Calculated properties

Sn2PtFeNb2 (No. 122), (100) biaxial strain, ε = +1.5% by GGA-PBEsol → atomic volume 18.9 A^3/atom